Simulation summary

1. Br₄Gd₃NpO₄ in Amm2, No. 38: r2SCAN+rVV10 exfoliation energy 19.9 meV/Å², exfoliation energy 51 meV/atom, layer step in vacuum level 0.08 eV